Computed values

Y2MgTe4 [No. 187] by r2SCAN meta-GGA → volume 40.4 Å³/atom